Simulation summary

According to harmonic transition-state theory on RPBE//rev-vdW-DF2, the reaction Ru(acac)3* → Ru(CH3C(O)CC(CH3)O)(acac)2* + H* on Al-terminated RuAl(100) precovered with 4.3 C2H5 per nm² (1.61 nm² cell, acac: acetylacetonate) (remark: may be too fast, as any rise to the separated fragments isn't counted) has a log10 of the reactive sticking coefficient at 300 °C, neglecting site blocking by the layer of -65.3.
At the harmonic transition-state theory on optB88-vdW//rev-vdW-DF2 level, SiH3CH3(ads) → CH3(ads) + SiH3(ads) on Si-terminated MoSi2(112) (tetragonal phase) precovered with 4.0×10¹⁴ PF3 per cm² (simulation cell of 1.24 nm² in the surface plane) (remark: the same calculation in rev-vdW-DF2 missed its lab check on clean surfaces' barriers; the layer has a lower arrangement that the search missed; counts from the reactant's rearranged layer; the top may be too high, as its layer is in a higher form than the reactant's; the search may have missed a lower arrangement of the layer; only an estimate, as no saddle converged) shows a log10 of the reactive sticking coefficient at 300 °C, neglecting site blocking by the layer of -17.9.
At the harmonic transition-state theory on r2SCAN+rVV10//rev-vdW-DF2 level, the reaction HI* → H* + I* on Rh(111) precovered with 1.9 (Cp) per nm² (1.57 nm² cell) (remark: the same calculation in rev-vdW-DF2 missed its lab check on clean surfaces' barriers; any barrier to entering the layer is left out; the saddle is mainly another motion than the bond's breaking; the slab's lower magnetic state isn't used) shows a log10 of the reactive sticking coefficient at 300 °C, neglecting site blocking by the layer of 0.0.
According to harmonic transition-state theory on optB88-vdW//rev-vdW-DF2, the formation of Ir(CH2CHCH2)(CO)2* and CO* from Ir(CH2CHCH2)(CO)3* on iridium (211) precovered with NH at an areal density of 7.7 × 10¹⁴ cm⁻² (simulation cell of 1.82 nm² in the surface plane) (remark: the same calculation in rev-vdW-DF2 missed its lab check on clean surfaces' barriers; may be too fast, as any rise to the separated fragments isn't counted) has a log10 of the reactive sticking coefficient at 300 °C, neglecting site blocking by the layer of 0.0.
According to harmonic transition-state theory on optB88-vdW//rev-vdW-DF2, the reaction O2* → 2 O* on Ru(10-15) precovered with 2.4 Me-amd per nm² (1.69 nm² cell, Me-amd: N,N'-dimethylacetamidinate) (remark: the same calculation in rev-vdW-DF2 missed its lab check on clean surfaces' barriers; any barrier to entering the layer is left out) has a log10 of the reactive sticking coefficient at 300 °C, neglecting site blocking by the layer of 0.0.
At the harmonic transition-state theory on RPBE//rev-vdW-DF2 level, the reaction SiH3N(CH3)2* → N(CH3)2* + SiH3* on Si-terminated CoSi2(111) precovered with 3.4 acac per nm² (1.49 nm² cell, acac: acetylacetonate) (remark: the layer has a lower arrangement that the search missed; the surface itself rearranges; counts from the reactant's rearranged layer; the top may be too high, as its layer is in a higher form than the reactant's; may be too fast, as any rise to the separated fragments isn't counted) shows a log10 of the reactive sticking coefficient at 300 °C, neglecting site blocking by the layer of -41.4.
According to harmonic transition-state theory on optB88-vdW//rev-vdW-DF2, HCOOH(a) → HCOO(a) + H(a) on the Mo(110) surface with a preadsorbed iodine density of 5.3 atoms/nm² (simulation cell of 1.12 nm² in the surface plane) (remark: the same calculation in rev-vdW-DF2 missed its lab check on clean surfaces' barriers; the layer rearranges into a higher form than its reference, and a lower one may exist; any barrier to entering the layer is left out) has a log10 of the reactive sticking coefficient at 300 °C, neglecting site blocking by the layer of 0.0.
According to harmonic transition-state theory on RPBE//rev-vdW-DF2, Co(CH2CHCH2)(CO)3* dissociation to Co(CH2CHCH)(CO)3* and H* on the Co/Si-terminated CoSi(100) surface at a preadsorbed Cl coverage of 6.4 nm⁻² (simulation cell of 1.56 nm² in the surface plane) (remark: the barrier may be too high, as the path starts above the reactants' lowest state; the surface itself rearranges; the layer rearranges into a higher form than its reference, and a lower one may exist; any barrier to entering the layer is left out; may be too fast, as any rise to the separated fragments isn't counted) has a log10 of the reactive sticking coefficient at 300 °C, neglecting site blocking by the layer of -30.3.